Ta3TiC4 (I4/mmm) / DFT-r2SCAN / DOS within ~0.2 eV of E_F 0.298 states/eV per atom
Y3Co2Al9 (C2/m), neutral Al-on-Y antisite (12-fold site), 28-atom cell, from the pure elements / DFT (LDA) (remark: doubtful: it includes the strain energy of another functional's geometry) / ΔE_f 2.8 eV